Computed values

ωB97M-V/SMD//B3LYP-D4 run on fourth transition state in the aqueous cleavage of the Si-N bond of Si(OSiH3)2(NH2)-NHSiH3 (a cluster model of silicon oxynitride) by water (helped by NH3), 3 further explicit waters, etchant at 1 mol/L, associative path; at this point: H transfer finished: Si–N(leaving group) Wiberg bond index = 0.51, IAO atomic charge at the Si centre = 1.79 e, q_IAO(leaving N) = -1.06 e